Simulation summary

formula	symmetry	system	theory	remark	transverse orbital magnetoresistance Δρ/ρ at Bλ = 100 T nm (averaged over three axes) [%]	transverse orbital magnetoresistance Δρ/ρ at Bλ = 1000 T nm (averaged over three axes) [%]	longitudinal orbital magnetoresistance Δρ/ρ at Bℓ = 100 T nm, averaged over three axes [%]	longitudinal orbital magnetoresistance Δρ/ρ at Bℓ = 1000 T nm, averaged over three axes [%]
Hf2In5	P4/mbm	r2SCAN structure	r2SCAN + SOC + Boltzmann transport with a constant mean free path	not checked against measurements	5.3	110	2.1	33
Y3AlC3	Pmma	r2SCAN structure, axes b < a < c	PBEsol + Boltzmann transport with a constant mean free path	not checked against measurements; without dispersion, so weakly bound layers or chains may lie too far apart	1.1	44	0.35	7.6
ScGe	Cmcm	r2SCAN structure, axes c < a < b	PBEsol + Boltzmann transport with a constant mean free path	not checked against measurements	0.54	26	0.30	14
ZrAuGa	P-6m2	r2SCAN structure	r2SCAN + Boltzmann transport with a constant mean free path	not checked against measurements	0.80	42	0.31	12